Within transition-state theory on HSE06-D3(BJ)//r²SCAN+rVV10, bis(cyclopentadienyl)dimethylhafnium adsorbed on amorphous SiO$_{2}$ with 4.1 OH/nm² (1.45 nm² cell) (remark: not checked against measurements; one patch of a glass that a learned potential made; the slab has a lower form) is found to have an Arrhenius parameter E$_{a}$ of molecular desorption at 250 °C of 1.23 eV, a log10(k$_{des}$/s⁻¹) for molecular desorption at 150 °C of 3.4, a log10(k$_{des}$/s⁻¹) for molecular desorption at 250 °C of 6.3, a log10(k$_{des}$/s⁻¹) for molecular desorption at 350 °C of 8.2 and a log10(k$_{des}$/s⁻¹) for molecular desorption at 450 °C of 9.5.

Within transition-state theory on HSE06-D3(BJ)//r²SCAN+rVV10, RuO4 adsorbed on a full inhibitor layer of 2,2,6,6-tetramethyl-3,5-heptanedione (enol) (bound by Hthd + NH2* → C11H19O2* + NH3; 1.7 per nm²) on non-crystalline Si$_{3}$N$_{4}$ with 4.3 surface NH$_{2}$ and 4.3 surface NH per square nanometer (1.16 nm² cell) (remark: not checked against measurements; its electronic state is in doubt; one patch of a glass that a learned potential made; the slab has a lower form; with estimated vibrations) is found to have an Arrhenius parameter E$_{a}$ of molecular desorption at 250 °C of 0.27 eV, a log10(k$_{des}$/s⁻¹) for molecular desorption at 150 °C of 12.2 and a log10(k$_{des}$/s⁻¹) for molecular desorption at 250 °C of 12.8.